ωB97M-V/SMD//B3LYP-D4 with no outer waters predicts that aqueous [Cu(C2O4)2]³⁻ (distorted T-shaped, singlet, ligand bound by 3 carboxyl O; ligand, in any protonation state: oxalate) has a Wiberg bond order, Cu–carboxyl O (minimum) of 0.06 and a maximum Cu–O(carboxyl) Wiberg bond index (WBI) of 0.23.